Task: estimate the PET-MAD-S 1.6+D3(BJ) (machine-learned potential) result for Al6 N5 P1 (P31m).
Answer: volume 12 Å³ per atom

Q: What does PBEsol give for TaPt (P4/nmm)?
A: The calculated band gap is 0.0 eV.
In experiments on TaPt (phase not stated), the band gap is 0 eV (a metal, no gap).